Calculated properties

formula  space group  method  energy separation between the two highest valence bands [eV]
magnesium aluminum oxide Mg7Al22O40  Cm  DFT-r2SCAN  0.21
Rb3AsSe4  Pnma  r2SCAN+rVV10  0.00
rubidium magnesium chloride RbMgCl3  P6_3/mmc  r2SCAN+rVV10  0.02
Al2BaSb2O7  R32  DFT-r2SCAN  0.62
rubidium samarium yttrium sulfide Rb3SmY2S6  C2/m  r2SCAN+rVV10  0.00
potassium sodium iodide K5NaI6  C2/m  r2SCAN+rVV10  0.00
YInTeO6  P-31c  DFT-r2SCAN  0.00
strontium indium aluminum sulfide SrInAlS4  Cmcm  r2SCAN+rVV10  0.13
calcium tungsten oxide Ca3WO6  C2/m  DFT-r2SCAN  0.01
potassium tin selenide K2SnSe3  P-1  r2SCAN+rVV10  0.00
barium palladium titanium oxide Ba4PdTi2O10  Cmce  DFT-r2SCAN  0.00
francium platinum hydride Fr2PtH4  I4/mmm  r2SCAN+rVV10  0.27
Na2KBS3  Pmmn  r2SCAN+rVV10  0.05
barium magnesium hydride Ba2Mg7H18  P-1  DFT-r2SCAN  0.02
Rb3Cs2Br3F2  I4/mmm  r2SCAN+rVV10  0.00
Sn2Rb3Br4Cl3  Imm2  r2SCAN+rVV10  0.31
K4Mg3Cl10  I4/mmm  r2SCAN+rVV10  0.00
rubidium lead oxide Rb2Pb3O6  C2/m  DFT-r2SCAN  1.25
SrO2  P42/mnm  DFT-r2SCAN  0.00
titanium tin oxide TiSnO4  Cm  DFT-r2SCAN  0.45
barium hafnium oxide Ba2Hf7O16  R-3  DFT-r2SCAN  0.02
C36H30N4  P-1  r2SCAN+rVV10  0.46
Bi2Se3  P21/m  r2SCAN+rVV10  0.00
C8H8N2Na2O14U  P-1  r2SCAN+U  0.19